First-principles data

MnHf4 (I4/m), (110) surface, t_film = 10.9 Å
functional: PBEsol
surface energy: 1.72 J/m2

ordered CaCuP0.5As0.5 (P-6m2)
functional: PET-MAD-S 1.6 (machine-learned potential)
bulk modulus: 69 GPa

Zn2MnNbO6 (P1)
functional: PBEsol
bulk modulus: 164 GPa

CoRuNb, (11-20)-oriented film, thickness ~8 Å, Cu replacing the outermost Co atoms
functional: PBEsol
mean distance to the nearest neighbour: 2.495 Å
height between the outermost atoms: 7.279 Å
distance from a replaced site to the nearest atom of the rest of the film: 2.612 Å

AlV2N (P6_3/mmc), (11-20) surface, t_film = 5.7 Å
functional: r²SCAN
density of states within about 0.2 eV of the Fermi level: 0.866 states/eV per atom

VWS3Se (P3m1), antimony substituting for sulfur (site 1 of 6), substitution level 1/18
functional: rVV10
substitution energy: 2.79 eV

In2Cd2O5 (R3m)
functional: PBEsol
remark: without LO-TO splitting
highest zone-center phonon frequency: 582 cm-1

Ru2Mg2P (C2/m), neutral oxygen at an interstitial site, 30-atom cell, chemical potentials of the pure elements
functional: r²SCAN+D3(BJ)-ATM
formation energy: -2.34 eV

RuCrNbTa (P4mm), (110) surface, t_film = 10.9 Å
functional: HSE06
remark: doubtful: the cells may be in different spin or electronic states, so their differences needn't come from the stated change
density of states within about 0.2 eV of the Fermi level: 0.530 states/eV per atom

Al2In3N2P3 (Imm2), (100) surface, t_film = 7.5 Å
functional: vdW-DF2
ionization energy: 5.08 eV

Nb4GeC2Sb (P-6m2)
functional: PET-OMAD-S (machine-learned potential)
formation energy: -0.56 eV/atom

InIrSc2O8 (Cmmm), neutral lithium at an interstitial site, 24-atom host supercell
functional: r²SCAN
density of states within about 0.4 eV of the Fermi level: 0.403 states/eV per atom

Ti3Ge2 (P4/mbm), (100) surface, t_film = 10.1 Å
functional: PBEsol
density of states within about 0.2 eV of the Fermi level: 1.150 states/eV per atom

Mg3Y3Zn2Al (P-62m)
functional: PET-OMat-S (machine-learned potential)
remark: doubtful: it relaxed to a cell whose proportions differ from the given one's by over 8%
shear modulus (Hill average): 24.76 GPa
Young's modulus (Hill average): 64.55 GPa
elastic constant C11: 75.29 GPa
elastic constant C12: 34.81 GPa
elastic constant C13: 50.11 GPa
elastic constant C33: 76.23 GPa

RhLaBN (P4/nmm), (001) surface, t_film = 22.4 Å
functional: PBEsol
computed band gap: 0.00 eV

Ba4SrCa2 (R-3m)
functional: PET-MAD-S 1.6 (machine-learned potential)
shear modulus (Hill average): 4.81 GPa
Young's modulus (Hill average): 12.55 GPa
elastic constant C11: 22.38 GPa
elastic constant C12: 6.41 GPa
elastic constant C13: 3.09 GPa
elastic constant C33: 26.10 GPa